At the DFT (PBE) level, InGaO3 (space group Cm) (+0.75% [010]/[100] shear strain) shows a mean nearest-neighbour (NN) spacing of 1.977 Å, a shortest center-to-vertex distance in the Ga coordination polyhedron of 1.900 Å and a longest Ga–neighbour distance in the first coordination sphere of 2.124 Å.

At the PBE+U level, Eu3Ru2Ge3 (space group Cmcm) shows a maximum local spin moment of 6.740 μB.

At the DFT (PBE) level, HfTi3Si4 (space group Pm) (+2.4% biaxial strain in the (001) plane) shows a longest Si–neighbour distance in the first coordination sphere of 2.854 Å and a strain perpendicular to the (001) plane of -1.966 %.

At the PET-OMat-S (machine-learned potential) level, YScN2 (space group C2/m) shows a formation energy of -1.8 eV/atom.